Task: estimate the the bands' velocities (r2SCAN, with PBEsol's spin-orbit correction) result for ScHf3Os4 in Im-3m (spin-orbit: if heavy).
Answer: r2SCAN plasma frequency 4.94 eV

Task: estimate the the bands' velocities (r2SCAN, with PBEsol's spin-orbit correction) result for Sc2SbTe in P4/mmm (spin-orbit: if heavy).
Answer: r2SCAN plasma frequency 4.12 eV

Task: estimate the r²SCAN result for Zn4PtNi3 in P4/mmm.
Answer: r2SCAN plasma frequency 6.42 eV, r2SCAN resistivity of a square wire of width 8 nm at room temperature 10.6 micro-ohm cm, phonon-limited resistivity at 77 K from the Ziman formula (r2SCAN) 0.68 micro-ohm cm, Drude scattering time τ at room temperature 29.5 fs, phonon-limited (1/ρ)(dρ/dT) at room temperature from r2SCAN 0.358 % per K and ratio of the largest to the smallest principal resistivity calculated with r2SCAN 1.86

Task: estimate the the bands' velocities (r2SCAN, with PBEsol's spin-orbit correction) result for ThYN2 in I41/amd (spin-orbit: if heavy).
Answer: r2SCAN plasma frequency 5.62 eV

Task: estimate the the bands' velocities (r2SCAN, with PBEsol's spin-orbit correction) result for NiTe in R3m (spin-orbit: if heavy).
Answer: r2SCAN plasma frequency 3.62 eV

Task: estimate the the bands' velocities (r2SCAN, with PBEsol's spin-orbit correction) result for Y3Te4 in Pm-3m (spin-orbit: if heavy).
Answer: r2SCAN plasma frequency 3.25 eV

Q: What does r²SCAN give for MgHf5N6 in C2/m?
A: The r2SCAN plasma frequency is 6.06 eV, the r2SCAN resistivity of a square wire of width 8 nm at room temperature is 34.0 micro-ohm cm, the phonon-limited resistivity at 77 K from the Ziman formula (r2SCAN) is 2.71 micro-ohm cm, the Drude mean free time of electrons at room temperature from the r2SCAN functional is 6.0 fs, the temperature coefficient of the phonon-limited resistivity at room temperature is 0.423 % per K and the ratio of the largest to the smallest principal resistivity calculated with r2SCAN is 1.63.

Q: What does the bands' velocities (r2SCAN, with PBEsol's spin-orbit correction) give for CuPtMg4 in I422 (spin-orbit: if heavy)?
A: The r2SCAN plasma frequency is 6.01 eV.

Task: estimate the the bands' velocities (r2SCAN, with PBEsol's spin-orbit correction) result for BiSc3Sb2 in Immm (spin-orbit: if heavy).
Answer: r2SCAN plasma frequency 2.46 eV

Q: What does r²SCAN give for Zn2NiSm in Cmcm?
A: The r2SCAN plasma frequency is 4.01 eV, the r2SCAN resistivity of a square wire of width 8 nm at room temperature is 32.0 micro-ohm cm, the phonon-limited resistivity at 77 K from the Ziman formula (r2SCAN) is 5.77 micro-ohm cm, the Drude mean free time of electrons at room temperature from the r2SCAN functional is 10.1 fs, the phonon-limited (1/ρ)(dρ/dT) at room temperature from r2SCAN is 0.349 % per K and the electrical resistivity anisotropy ratio (max/min) is 2.74.

Task: estimate the r²SCAN result for TmDy6S8 in Fm-3m.
Answer: r2SCAN plasma frequency 4.69 eV, r2SCAN resistivity of a square wire of width 8 nm at room temperature 39.1 micro-ohm cm, ρph(77 K) from Ziman's resistivity formula 5.31 micro-ohm cm, Drude mean free time of electrons at room temperature from the r2SCAN functional 7.6 fs, phonon-limited (1/ρ)(dρ/dT) at room temperature from r2SCAN 0.357 % per K and ratio of the largest to the smallest principal resistivity calculated with r2SCAN 1.00

Task: estimate the the bands' velocities (r2SCAN, with PBEsol's spin-orbit correction) result for Hf3O2 in R-3c (spin-orbit: if heavy).
Answer: r2SCAN plasma frequency 1.87 eV

Q: What does r²SCAN give for Ti8C4Bi in C2/m?
A: The r2SCAN plasma frequency is 2.61 eV, the r2SCAN resistivity of a square wire of width 8 nm at room temperature is 38.7 micro-ohm cm, the phonon-limited resistivity at 77 K from the Ziman formula (r2SCAN) is 4.97 micro-ohm cm, the Drude mean free time of electrons at room temperature from the r2SCAN functional is 14.2 fs, the phonon-limited (1/ρ)(dρ/dT) at room temperature from r2SCAN is 0.420 % per K and the ratio of the largest to the smallest principal resistivity calculated with r2SCAN is 3.46.

Q: What does r²SCAN give for Pt2Li2As in C2/c?
A: The r2SCAN plasma frequency is 2.80 eV, the r2SCAN resistivity of a square wire of width 8 nm at room temperature is 54.6 micro-ohm cm, the phonon-limited resistivity at 77 K from the Ziman formula (r2SCAN) is 5.13 micro-ohm cm, the Drude mean free time of electrons at room temperature from the r2SCAN functional is 22.7 fs, the phonon-limited (1/ρ)(dρ/dT) at room temperature from r2SCAN is 0.356 % per K and the ratio of the largest to the smallest principal resistivity calculated with r2SCAN is 8.55.

Q: What does the bands' velocities (r2SCAN, with PBEsol's spin-orbit correction) give for Pt2Ta in Immm (spin-orbit: if heavy)?
A: The r2SCAN plasma frequency is 5.85 eV.

Task: estimate the r²SCAN result for Sn6V6Ho in P6/mmm.
Answer: r2SCAN plasma frequency 1.90 eV, r2SCAN resistivity of a square wire of width 8 nm at room temperature 123.3 micro-ohm cm, ρph(77 K) from Ziman's resistivity formula 19.57 micro-ohm cm, Drude mean free time of electrons at room temperature from the r2SCAN functional 15.6 fs, phonon-limited (1/ρ)(dρ/dT) at room temperature from r2SCAN 0.343 % per K and ratio of the largest to the smallest principal resistivity calculated with r2SCAN 2.30

Task: estimate the the bands' velocities (r2SCAN, with PBEsol's spin-orbit correction) result for Al7ZnIr8 in Pm-3m (spin-orbit: if heavy).
Answer: r2SCAN plasma frequency 4.30 eV

Q: What does r²SCAN give for Zr6C5N in C2/m?
A: The r2SCAN plasma frequency is 4.26 eV, the r2SCAN resistivity of a square wire of width 8 nm at room temperature is 42.6 micro-ohm cm, the phonon-limited resistivity at 77 K from the Ziman formula (r2SCAN) is 0.91 micro-ohm cm, the Drude mean free time of electrons at room temperature from the r2SCAN functional is 16.6 fs, the temperature coefficient of the phonon-limited resistivity at room temperature is 0.508 % per K and the ratio of the largest to the smallest principal resistivity calculated with r2SCAN is 1.07.

Q: What does r²SCAN give for C15 Ni2Pr?
A: The r2SCAN plasma frequency is 3.38 eV, the r2SCAN resistivity of a square wire of width 8 nm at room temperature is 36.1 micro-ohm cm, the phonon-limited resistivity at 77 K from the Ziman formula (r2SCAN) is 4.31 micro-ohm cm, the Drude mean free time of electrons at room temperature from the r2SCAN functional is 18.9 fs, the phonon-limited (1/ρ)(dρ/dT) at room temperature from r2SCAN is 0.350 % per K and the ratio of the largest to the smallest principal resistivity calculated with r2SCAN is 1.00.

Q: What does the bands' velocities (r2SCAN, with PBEsol's spin-orbit correction) give for ScTaC2 in R-3m (spin-orbit: if heavy)?
A: The r2SCAN plasma frequency is 3.55 eV.

Q: What does the bands' velocities (r2SCAN, with PBEsol's spin-orbit correction) give for TlTi2C in R-3m (spin-orbit: if heavy)?
A: The r2SCAN plasma frequency is 3.77 eV.

Task: estimate the r²SCAN result for GaPt2Pd8 in C2/m.
Answer: r2SCAN plasma frequency 4.05 eV, r2SCAN resistivity of a square wire of width 8 nm at room temperature 36.7 micro-ohm cm, ρph(77 K) from Ziman's resistivity formula 4.24 micro-ohm cm, Drude mean free time of electrons at room temperature from the r2SCAN functional 12.8 fs, phonon-limited (1/ρ)(dρ/dT) at room temperature from r2SCAN 0.352 % per K and ratio of the largest to the smallest principal resistivity calculated with r2SCAN 1.35

Task: estimate the the bands' velocities (r2SCAN, with PBEsol's spin-orbit correction) result for TaSiAs in P4/nmm (spin-orbit: if heavy).
Answer: r2SCAN plasma frequency 2.23 eV

Q: What does the bands' velocities (r2SCAN, with PBEsol's spin-orbit correction) give for Zn2Ta in Fd-3m (spin-orbit: if heavy)?
A: The r2SCAN plasma frequency is 4.09 eV.

Task: estimate the r²SCAN result for Au6Ag9KRb2 in Cmmm.
Answer: r2SCAN plasma frequency 4.63 eV, r2SCAN resistivity of a square wire of width 8 nm at room temperature 27.5 micro-ohm cm, phonon-limited resistivity at 77 K from the Ziman formula (r2SCAN) 3.35 micro-ohm cm, Drude mean free time of electrons at room temperature from the r2SCAN functional 15.4 fs, phonon-limited (1/ρ)(dρ/dT) at room temperature from r2SCAN 0.340 % per K and electrical resistivity anisotropy ratio (max/min) 1.98

Task: estimate the r²SCAN result for Ga8Ni9Mg2 in P6/mmm.
Answer: r2SCAN plasma frequency 4.58 eV, r2SCAN resistivity of a square wire of width 8 nm at room temperature 11.7 micro-ohm cm, phonon-limited resistivity at 77 K from the Ziman formula (r2SCAN) 1.29 micro-ohm cm, Drude mean free time of electrons at room temperature from the r2SCAN functional 26.4 fs, phonon-limited (1/ρ)(dρ/dT) at room temperature from r2SCAN 0.366 % per K and electrical resistivity anisotropy ratio (max/min) 6.19

Task: estimate the the bands' velocities (r2SCAN, with PBEsol's spin-orbit correction) result for LaSiSb in Cmcm (spin-orbit: if heavy).
Answer: r2SCAN plasma frequency 4.55 eV

Q: What does the bands' velocities (r2SCAN, with PBEsol's spin-orbit correction) give for MgIr8Al7 in R-3m?
A: The r2SCAN plasma frequency is 4.17 eV.

Task: estimate the r²SCAN result for Cu3Pd2 in C2/m.
Answer: r2SCAN plasma frequency 5.88 eV, r2SCAN resistivity of a square wire of width 8 nm at room temperature 12.6 micro-ohm cm, phonon-limited resistivity at 77 K from the Ziman formula (r2SCAN) 0.44 micro-ohm cm, Drude mean free time of electrons at room temperature from the r2SCAN functional 50.5 fs, phonon-limited (1/ρ)(dρ/dT) at room temperature from r2SCAN 0.361 % per K and ratio of the largest to the smallest principal resistivity calculated with r2SCAN 1.53

Q: What does r²SCAN give for AlDyB4 in P6/mmm?
A: The r2SCAN plasma frequency is 5.50 eV, the r2SCAN resistivity of a square wire of width 8 nm at room temperature is 20.9 micro-ohm cm, the phonon-limited resistivity at 77 K from the Ziman formula (r2SCAN) is 1.58 micro-ohm cm, the Drude mean free time of electrons at room temperature from the r2SCAN functional is 11.2 fs, the phonon-limited (1/ρ)(dρ/dT) at room temperature from r2SCAN is 0.455 % per K and the electrical resistivity anisotropy ratio (max/min) is 1.69.

Task: estimate the r²SCAN result for Rh3Li2As in P4/nmm.
Answer: r2SCAN plasma frequency 5.59 eV, r2SCAN resistivity of a square wire of width 8 nm at room temperature 18.8 micro-ohm cm, phonon-limited resistivity at 77 K from the Ziman formula (r2SCAN) 1.22 micro-ohm cm, Drude mean free time of electrons at room temperature from the r2SCAN functional 19.9 fs, phonon-limited (1/ρ)(dρ/dT) at room temperature from r2SCAN 0.369 % per K and ratio of the largest to the smallest principal resistivity calculated with r2SCAN 1.15

Task: estimate the the bands' velocities (r2SCAN, with PBEsol's spin-orbit correction) result for Zr3C2Te in P63/mmc (spin-orbit: if heavy).
Answer: r2SCAN plasma frequency 2.97 eV